At the DD-PBE0 on HSE06 geometries level, the C_O–W_Hf center in monoclinic hafnia [P2_1/c] (charge -2, spin 1, on the O site with 4 Hf at a mean 2.20 Å, about C1 symmetry, nucleus: Hf with 6 O at 2.08 to 2.30 Å and 1 C at 2.10 Å, 3.88 Å from the atom with the most spin) (remark: hardly checked against measurements for such a metal; the isotropic part lacks core polarization) shows an isotropic ¹⁷⁷Hf hyperfine coupling a of 12.3 MHz and an axial ¹⁷⁷Hf hyperfine coupling b (A∥ = a + 2b) of 1.37 MHz.